First-principles data

* near-interface hydrogen interstitial in a-Al2O3/ML-MoS2, ML MoS2, d = 0.4 Å from interface 2, coordinated by 1 O for q = +1 and by 1 Al for q = -1: HISS (remark: one site in one model; shallow levels aren't counted; its depth differs with its charge) charge state of lowest formation energy for E_F at the MoS2 monolayer VBM 1 e, stable charge state with the Fermi level at the conduction band minimum of monolayer MoS2 -1 e